Calculated properties

Calculations on the (010) surface of NbBe (Cmcm) with r2SCAN meta-GGA yield a surface energy per unit area of 2.46 J/m^2.